Crystal  Symmetry  expt.  Method  Calculated electronic band gap [eV]
ZnMgPo2  I-42d, no. 122  -  DFT-HSE06  1.14
CuLaOTe  P4/nmm, no. 129  band gap = 2.4 eV (indirect)  DFT-HSE06  2.21